DFT results

## monoclinic Ga5AlP3As3 in Pm, substitutional silicon on the arsenic site (site 2 of 3), 1 in 6
WC results
remark: doubtful: it includes the strain energy of another functional's geometry
substitution energy E_sub: 1.60 eV